Crystal  System  Method  Remark  Harmonic free energy of adsorption at 10 Pa and 200 °C [eV]  Harmonic free energy of adsorption at 10 Pa and 300 °C [eV]  Harmonic free energy of adsorption at 10 Pa and 400 °C [eV]
Hdmap adsorbed on Al/Cu-terminated η2-CuAl(001) (axes b < c < a)  Hdmap: 1-dimethylamino-2-propanol  rev-vdW-DF2  this method missed its lab check on binding energies  -0.05  0.24  0.53